Relaxed structures from a DFT study of atomic C adsorbed on Ir(211) precovered with 5.5 O per nm²

They can include metastable forms and reference structures, such as a clean host or a free molecule. Learned potentials proposed many of the starting structures, and made any amorphous part.

A slab (Ir72O6), relaxed in rev-vdW-DF2 with the first 36 atoms held:
78
Lattice="10.5678 0 0 -2.1136 10.3543 0 0 0 25" pbc="T T F"
Ir 9.511 0.863 6
Ir 7.397 2.589 6
Ir 5.284 4.314 6
Ir 3.17 6.04 6
Ir 1.057 7.766 6
Ir -1.057 9.492 6
Ir 3.523 0 6.788
Ir 1.409 1.726 6.788
Ir -0.705 3.451 6.788
Ir 7.75 5.177 6.788
Ir 5.636 6.903 6.788
Ir 3.523 8.629 6.788
Ir 5.988 0.863 7.575
Ir 3.875 2.589 7.575
Ir 1.761 4.314 7.575
Ir -0.352 6.04 7.575
Ir 8.102 7.766 7.575
Ir 5.988 9.492 7.575
Ir 0 0 8.363
Ir 8.454 1.726 8.363
Ir 6.341 3.451 8.363
Ir 4.227 5.177 8.363
Ir 2.114 6.903 8.363
Ir 0 8.629 8.363
Ir 2.466 0.863 9.151
Ir 0.352 2.589 9.151
Ir 8.806 4.314 9.151
Ir 6.693 6.04 9.151
Ir 4.579 7.766 9.151
Ir 2.466 9.492 9.151
Ir 7.045 0 9.938
Ir 4.932 1.726 9.938
Ir 2.818 3.451 9.938
Ir 0.705 5.177 9.938
Ir -1.409 6.903 9.938
Ir 7.045 8.629 9.938
Ir 9.5 0.849 10.689
Ir 7.375 2.579 10.721
Ir 5.276 4.289 10.708
Ir 3.16 6.027 10.69
Ir 1.033 7.753 10.708
Ir -1.062 9.468 10.721
Ir 7.739 5.173 11.439
Ir 1.407 10.344 11.439
Ir 1.406 1.696 11.495
Ir 9.835 3.442 11.495
Ir 5.63 6.877 11.478
Ir 3.498 8.618 11.478
Ir 1.774 4.329 12.241
Ir 6.006 0.855 12.29
Ir 3.886 2.601 12.292
Ir -0.343 6.053 12.293
Ir 8.091 7.782 12.29
Ir 5.988 9.491 12.287
Ir 10.549 0.009 13.086
Ir 8.467 1.709 13.086
Ir 4.211 5.193 13.097
Ir 2.132 6.89 13.096
Ir 6.328 3.442 13.153
Ir -0.006 8.615 13.153
Ir 0.324 2.554 13.774
Ir 6.652 6.052 13.806
Ir 4.558 7.74 13.766
Ir 2.486 9.454 13.806
Ir 2.461 0.912 13.851
Ir 8.856 4.319 13.851
Ir 4.862 1.743 14.598
Ir 2.856 3.383 14.612
Ir 0.63 5.201 14.612
Ir -1.378 6.839 14.598
Ir 6.995 8.664 14.656
Ir 4.976 10.312 14.656
O 7.088 4.336 14.867
O 0.717 9.537 14.867
O 1.975 4.576 15.813
O 6.114 1.205 15.88
O 8.407 7.951 15.883
O 6.179 9.725 16.054

A slab (Ir72O6), relaxed in rev-vdW-DF2 with the first 36 atoms held:
78
Lattice="10.5678 0 0 -2.1136 10.3543 0 0 0 25" pbc="T T F"
Ir 9.511 0.863 6
Ir 7.397 2.589 6
Ir 5.284 4.314 6
Ir 3.17 6.04 6
Ir 1.057 7.766 6
Ir -1.057 9.492 6
Ir 3.523 0 6.788
Ir 1.409 1.726 6.788
Ir -0.705 3.451 6.788
Ir 7.75 5.177 6.788
Ir 5.636 6.903 6.788
Ir 3.523 8.629 6.788
Ir 5.988 0.863 7.575
Ir 3.875 2.589 7.575
Ir 1.761 4.314 7.575
Ir -0.352 6.04 7.575
Ir 8.102 7.766 7.575
Ir 5.988 9.492 7.575
Ir 0 0 8.363
Ir 8.454 1.726 8.363
Ir 6.341 3.451 8.363
Ir 4.227 5.177 8.363
Ir 2.114 6.903 8.363
Ir 0 8.629 8.363
Ir 2.466 0.863 9.151
Ir 0.352 2.589 9.151
Ir 8.806 4.314 9.151
Ir 6.693 6.04 9.151
Ir 4.579 7.766 9.151
Ir 2.466 9.492 9.151
Ir 7.045 0 9.938
Ir 4.932 1.726 9.938
Ir 2.818 3.451 9.938
Ir 0.705 5.177 9.938
Ir -1.409 6.903 9.938
Ir 7.045 8.629 9.938
Ir 9.486 0.843 10.712
Ir 7.387 2.569 10.728
Ir 5.272 4.295 10.702
Ir 3.16 6.029 10.713
Ir 1.048 7.751 10.706
Ir -1.073 9.476 10.701
Ir 9.858 3.443 11.433
Ir 1.394 1.702 11.498
Ir 7.752 5.163 11.463
Ir 5.62 6.883 11.468
Ir 3.496 8.619 11.49
Ir 1.398 10.333 11.477
Ir 5.997 0.871 12.252
Ir 3.887 2.609 12.278
Ir 1.753 4.33 12.278
Ir -0.368 6.03 12.292
Ir 8.117 7.768 12.277
Ir 5.999 9.516 12.307
Ir 6.3 3.471 13.14
Ir 4.243 5.179 13.104
Ir 2.126 6.908 13.111
Ir -0.027 8.615 13.072
Ir -2.083 10.339 13.08
Ir 8.454 1.722 13.174
Ir 2.459 0.904 13.845
Ir 0.346 2.554 13.803
Ir 8.773 4.297 13.8
Ir 6.689 5.997 13.761
Ir 4.588 7.797 13.778
Ir 2.413 9.427 13.85
Ir 4.855 1.835 14.605
Ir 2.806 3.459 14.587
Ir 6.972 8.579 14.581
Ir 4.992 10.224 14.63
Ir 0.729 5.301 14.663
Ir -1.365 6.87 14.657
O 9.178 2.628 14.903
O 3.645 0.161 15.317
O 6.302 1.164 15.719
O 2.075 4.526 15.93
O 8.198 8.076 15.899
O -0.221 6.227 16.074

A slab (Ir72O6), relaxed in rev-vdW-DF2 with the first 36 atoms held:
78
Lattice="10.5678 0 0 -2.1136 10.3543 0 0 0 25" pbc="T T F"
Ir 9.511 0.863 6
Ir 7.397 2.589 6
Ir 5.284 4.314 6
Ir 3.17 6.04 6
Ir 1.057 7.766 6
Ir -1.057 9.492 6
Ir 3.523 0 6.788
Ir 1.409 1.726 6.788
Ir -0.705 3.451 6.788
Ir 7.75 5.177 6.788
Ir 5.636 6.903 6.788
Ir 3.523 8.629 6.788
Ir 5.988 0.863 7.575
Ir 3.875 2.589 7.575
Ir 1.761 4.314 7.575
Ir -0.352 6.04 7.575
Ir 8.102 7.766 7.575
Ir 5.988 9.492 7.575
Ir 0 0 8.363
Ir 8.454 1.726 8.363
Ir 6.341 3.451 8.363
Ir 4.227 5.177 8.363
Ir 2.114 6.903 8.363
Ir 0 8.629 8.363
Ir 2.466 0.863 9.151
Ir 0.352 2.589 9.151
Ir 8.806 4.314 9.151
Ir 6.693 6.04 9.151
Ir 4.579 7.766 9.151
Ir 2.466 9.492 9.151
Ir 7.045 0 9.938
Ir 4.932 1.726 9.938
Ir 2.818 3.451 9.938
Ir 0.705 5.177 9.938
Ir -1.409 6.903 9.938
Ir 7.045 8.629 9.938
Ir 9.5 0.834 10.714
Ir 7.381 2.574 10.702
Ir 5.269 4.294 10.698
Ir 3.161 6.019 10.713
Ir 1.041 7.745 10.696
Ir -1.078 9.476 10.722
Ir 1.4 1.722 11.443
Ir 9.854 3.427 11.478
Ir 7.734 5.166 11.465
Ir 5.624 6.881 11.461
Ir 3.509 8.608 11.469
Ir 1.384 10.341 11.486
Ir 6.007 0.869 12.272
Ir 3.89 2.604 12.278
Ir 1.757 4.327 12.29
Ir -0.352 6.048 12.291
Ir 8.11 7.786 12.312
Ir 6.001 9.493 12.296
Ir 8.422 1.747 13.096
Ir 6.347 3.481 13.109
Ir 4.254 5.185 13.108
Ir 2.124 6.905 13.109
Ir 0.028 8.608 13.085
Ir 8.449 10.334 13.17
Ir 2.529 0.899 13.849
Ir 0.324 2.599 13.803
Ir 8.797 4.291 13.764
Ir 6.696 6.03 13.771
Ir 4.552 7.747 13.762
Ir 2.462 9.461 13.769
Ir 4.878 1.727 14.58
Ir 2.92 3.439 14.605
Ir 0.656 5.209 14.642
Ir 4.956 10.325 14.643
Ir -1.378 6.855 14.654
Ir 6.946 8.607 14.663
O 0.759 0.891 14.866
O 6.114 1.221 15.888
O 2.088 4.521 15.871
O 8.267 7.975 15.922
O -0.192 6.208 16.053
O 6.037 9.6 16.066

A slab (Ir72O6), relaxed in rev-vdW-DF2 with the first 36 atoms held:
78
Lattice="10.5678 0 0 -2.1136 10.3543 0 0 0 25" pbc="T T F"
Ir 9.511 0.863 6
Ir 7.397 2.589 6
Ir 5.284 4.314 6
Ir 3.17 6.04 6
Ir 1.057 7.766 6
Ir -1.057 9.492 6
Ir 3.523 0 6.788
Ir 1.409 1.726 6.788
Ir -0.705 3.451 6.788
Ir 7.75 5.177 6.788
Ir 5.636 6.903 6.788
Ir 3.523 8.629 6.788
Ir 5.988 0.863 7.575
Ir 3.875 2.589 7.575
Ir 1.761 4.314 7.575
Ir -0.352 6.04 7.575
Ir 8.102 7.766 7.575
Ir 5.988 9.492 7.575
Ir 0 0 8.363
Ir 8.454 1.726 8.363
Ir 6.341 3.451 8.363
Ir 4.227 5.177 8.363
Ir 2.114 6.903 8.363
Ir 0 8.629 8.363
Ir 2.466 0.863 9.151
Ir 0.352 2.589 9.151
Ir 8.806 4.314 9.151
Ir 6.693 6.04 9.151
Ir 4.579 7.766 9.151
Ir 2.466 9.492 9.151
Ir 7.045 0 9.938
Ir 4.932 1.726 9.938
Ir 2.818 3.451 9.938
Ir 0.705 5.177 9.938
Ir -1.409 6.903 9.938
Ir 7.045 8.629 9.938
Ir 9.494 0.847 10.7
Ir 7.366 2.568 10.712
Ir 5.277 4.282 10.721
Ir 3.152 6.021 10.697
Ir 1.044 7.752 10.714
Ir -1.071 9.471 10.706
Ir 7.749 5.172 11.434
Ir 1.394 1.708 11.469
Ir 9.836 3.441 11.477
Ir 5.628 6.873 11.481
Ir 3.512 8.605 11.473
Ir 1.389 10.334 11.47
Ir 5.999 0.886 12.294
Ir 3.878 2.606 12.291
Ir 1.766 4.324 12.29
Ir -0.347 6.043 12.302
Ir 8.095 7.763 12.294
Ir 6.006 9.504 12.284
Ir 0.007 0.013 13.107
Ir 8.48 1.718 13.086
Ir 4.199 5.198 13.089
Ir 2.117 6.914 13.104
Ir 0.001 8.632 13.104
Ir 6.352 3.443 13.181
Ir 2.432 0.848 13.768
Ir 0.34 2.575 13.763
Ir 8.823 4.298 13.806
Ir 6.66 6.035 13.809
Ir 4.584 7.735 13.768
Ir 2.492 9.509 13.78
Ir 4.926 1.6 14.604
Ir 2.756 3.474 14.634
Ir 7.096 8.593 14.637
Ir 4.833 10.352 14.6
Ir 0.728 5.16 14.666
Ir -1.384 7.006 14.665
O 7.088 4.363 14.902
O 4.143 2.734 15.869
O 6.104 9.836 15.864
O 1.915 4.481 16.049
O -0.129 6.305 15.957
O 8.245 7.989 16.059

A slab (CIr72O6), relaxed in rev-vdW-DF2 with the first 36 atoms held:
79
Lattice="10.5678 0 0 -2.1136 10.3543 0 0 0 22.5" pbc="T T F"
Ir 9.511 0.863 6
Ir 7.397 2.589 6
Ir 5.284 4.314 6
Ir 3.17 6.04 6
Ir 1.057 7.766 6
Ir -1.057 9.492 6
Ir 3.523 0 6.788
Ir 1.409 1.726 6.788
Ir -0.705 3.451 6.788
Ir 7.75 5.177 6.788
Ir 5.636 6.903 6.788
Ir 3.523 8.629 6.788
Ir 5.988 0.863 7.575
Ir 3.875 2.589 7.575
Ir 1.761 4.314 7.575
Ir -0.352 6.04 7.575
Ir 8.102 7.766 7.575
Ir 5.988 9.492 7.575
Ir 0 0 8.363
Ir 8.454 1.726 8.363
Ir 6.341 3.451 8.363
Ir 4.227 5.177 8.363
Ir 2.114 6.903 8.363
Ir 0 8.629 8.363
Ir 2.466 0.863 9.151
Ir 0.352 2.589 9.151
Ir 8.806 4.314 9.151
Ir 6.693 6.04 9.151
Ir 4.579 7.766 9.151
Ir 2.466 9.492 9.151
Ir 7.045 0 9.938
Ir 4.932 1.726 9.938
Ir 2.818 3.451 9.938
Ir 0.705 5.177 9.938
Ir -1.409 6.903 9.938
Ir 7.045 8.629 9.938
Ir 9.496 0.846 10.701
Ir 7.373 2.566 10.707
Ir 5.269 4.292 10.696
Ir 3.162 6.029 10.709
Ir 1.05 7.757 10.691
Ir -1.063 9.475 10.72
Ir 1.371 1.719 11.489
Ir 9.833 3.441 11.499
Ir 7.748 5.148 11.495
Ir 5.644 6.867 11.477
Ir 3.518 8.607 11.464
Ir 1.395 10.346 11.47
Ir 1.786 4.316 12.236
Ir -0.362 6.031 12.249
Ir 6.001 0.863 12.274
Ir 3.891 2.606 12.283
Ir 8.087 7.792 12.266
Ir 5.992 9.499 12.295
Ir 8.439 1.705 13.077
Ir 6.322 3.457 13.072
Ir 4.232 5.199 13.107
Ir -2.095 10.349 13.106
Ir 2.165 6.924 13.169
Ir 0.02 8.692 13.16
Ir 2.49 0.952 13.79
Ir 0.32 2.512 13.828
Ir 6.614 6.024 13.835
Ir 4.608 7.755 13.771
Ir 2.515 9.516 13.782
Ir 8.746 4.22 13.885
C 0.528 7.114 14.35
Ir 4.868 1.741 14.586
Ir 2.899 3.409 14.618
Ir 4.974 10.348 14.648
Ir 0.71 5.189 14.732
Ir -1.395 6.926 14.711
Ir 7.024 8.708 14.675
O -0.473 3.58 15.333
O 7.831 5.43 15.306
O 6.088 1.207 15.897
O 2.143 4.488 15.925
O 8.315 8.115 15.972
O 6.078 9.694 16.071

A slab (CIr72O6), relaxed in rev-vdW-DF2 with the first 36 atoms held:
79
Lattice="10.5678 0 0 -2.1136 10.3543 0 0 0 22.5" pbc="T T F"
Ir 9.511 0.863 6
Ir 7.397 2.589 6
Ir 5.284 4.314 6
Ir 3.17 6.04 6
Ir 1.057 7.766 6
Ir -1.057 9.492 6
Ir 3.523 0 6.788
Ir 1.409 1.726 6.788
Ir -0.705 3.451 6.788
Ir 7.75 5.177 6.788
Ir 5.636 6.903 6.788
Ir 3.523 8.629 6.788
Ir 5.988 0.863 7.575
Ir 3.875 2.589 7.575
Ir 1.761 4.314 7.575
Ir -0.352 6.04 7.575
Ir 8.102 7.766 7.575
Ir 5.988 9.492 7.575
Ir 0 0 8.363
Ir 8.454 1.726 8.363
Ir 6.341 3.451 8.363
Ir 4.227 5.177 8.363
Ir 2.114 6.903 8.363
Ir 0 8.629 8.363
Ir 2.466 0.863 9.151
Ir 0.352 2.589 9.151
Ir 8.806 4.314 9.151
Ir 6.693 6.04 9.151
Ir 4.579 7.766 9.151
Ir 2.466 9.492 9.151
Ir 7.045 0 9.938
Ir 4.932 1.726 9.938
Ir 2.818 3.451 9.938
Ir 0.705 5.177 9.938
Ir -1.409 6.903 9.938
Ir 7.045 8.629 9.938
Ir 9.502 0.849 10.704
Ir 7.374 2.567 10.698
Ir 5.262 4.295 10.707
Ir 3.165 6.018 10.719
Ir 1.047 7.755 10.684
Ir -1.062 9.478 10.714
Ir 5.636 6.893 11.432
Ir 1.374 1.716 11.489
Ir 9.849 3.436 11.476
Ir 7.738 5.15 11.498
Ir 3.519 8.604 11.479
Ir 1.392 10.336 11.474
Ir 1.774 4.313 12.239
Ir 6.003 0.871 12.274
Ir 3.893 2.618 12.301
Ir -0.366 6.027 12.255
Ir 8.078 7.776 12.273
Ir 5.976 9.496 12.291
Ir 8.438 1.716 13.072
Ir 6.361 3.45 13.08
Ir -2.107 10.345 13.102
Ir 4.193 5.18 13.18
Ir 2.131 6.933 13.16
Ir 0.021 8.7 13.163
Ir 2.491 0.931 13.789
Ir 0.304 2.504 13.84
Ir 6.681 5.989 13.8
Ir 4.579 7.768 13.807
Ir 2.52 9.522 13.784
Ir 8.742 4.299 13.855
C 0.496 7.117 14.356
Ir 4.857 1.739 14.593
Ir 2.849 3.357 14.63
Ir 0.659 5.202 14.723
Ir 9.084 6.955 14.651
Ir 7.078 8.702 14.687
Ir 4.997 10.344 14.65
O 4.958 6.081 14.9
O -0.559 3.605 15.303
O 6.126 1.236 15.871
O 2.083 4.477 15.904
O 8.205 7.873 16.061
O 6.135 9.728 16.057

A slab (CIr72O6), relaxed in rev-vdW-DF2 with the first 36 atoms held:
79
Lattice="10.5678 0 0 -2.1136 10.3543 0 0 0 22.5" pbc="T T F"
Ir 9.511 0.863 6
Ir 7.397 2.589 6
Ir 5.284 4.314 6
Ir 3.17 6.04 6
Ir 1.057 7.766 6
Ir -1.057 9.492 6
Ir 3.523 0 6.788
Ir 1.409 1.726 6.788
Ir -0.705 3.451 6.788
Ir 7.75 5.177 6.788
Ir 5.636 6.903 6.788
Ir 3.523 8.629 6.788
Ir 5.988 0.863 7.575
Ir 3.875 2.589 7.575
Ir 1.761 4.314 7.575
Ir -0.352 6.04 7.575
Ir 8.102 7.766 7.575
Ir 5.988 9.492 7.575
Ir 0 0 8.363
Ir 8.454 1.726 8.363
Ir 6.341 3.451 8.363
Ir 4.227 5.177 8.363
Ir 2.114 6.903 8.363
Ir 0 8.629 8.363
Ir 2.466 0.863 9.151
Ir 0.352 2.589 9.151
Ir 8.806 4.314 9.151
Ir 6.693 6.04 9.151
Ir 4.579 7.766 9.151
Ir 2.466 9.492 9.151
Ir 7.045 0 9.938
Ir 4.932 1.726 9.938
Ir 2.818 3.451 9.938
Ir 0.705 5.177 9.938
Ir -1.409 6.903 9.938
Ir 7.045 8.629 9.938
Ir 9.496 0.844 10.694
Ir 7.379 2.576 10.702
Ir 5.276 4.305 10.68
Ir 3.16 6.02 10.696
Ir 1.032 7.749 10.713
Ir -1.071 9.46 10.713
Ir 1.402 10.35 11.445
Ir 1.403 1.694 11.485
Ir 9.845 3.432 11.467
Ir 7.73 5.16 11.468
Ir 5.629 6.887 11.469
Ir 3.494 8.61 11.478
Ir 6.017 0.829 12.274
Ir 3.861 2.585 12.29
Ir 1.739 4.335 12.26
Ir -0.352 6.06 12.3
Ir 8.124 7.787 12.305
Ir 6.007 9.492 12.287
Ir 10.542 0.028 13.083
Ir 8.438 1.738 13.108
Ir 6.423 3.487 13.136
Ir 4.249 5.27 13.143
Ir 2.142 6.863 13.095
Ir -0.008 8.62 13.168
Ir 0.312 2.546 13.761
Ir 8.827 4.302 13.776
Ir 6.727 6.103 13.789
Ir 4.575 7.795 13.782
Ir 2.458 9.455 13.804
Ir 2.419 0.874 13.857
C 4.597 3.517 14.095
Ir 5.006 1.663 14.66
Ir 2.686 3.421 14.665
Ir 0.694 5.163 14.685
Ir -1.391 6.826 14.657
Ir 7.016 8.681 14.652
Ir 4.919 10.353 14.687
O 0.712 9.517 14.889
O 8.302 8.004 15.917
O 6.197 9.753 16.018
O 6.014 0.941 16.088
O 1.866 4.384 16.068
O -0.241 6.17 16.052
